Computed values

compound; space group; method; shear modulus (Hill average) [GPa]; Young's modulus (Hill average) [GPa]; Poisson's ratio (Hill average); longitudinal speed of sound in a polycrystal [km/s]; transverse speed of sound in a polycrystal [km/s]; elastic Debye temperature [K]
orthorhombic Ga2InAgBa; Imm2, orthorhombic; SevenNet-l3i5 (machine-learned potential); 13.33; 36.47; 0.367; 3.114; 1.425; 162.9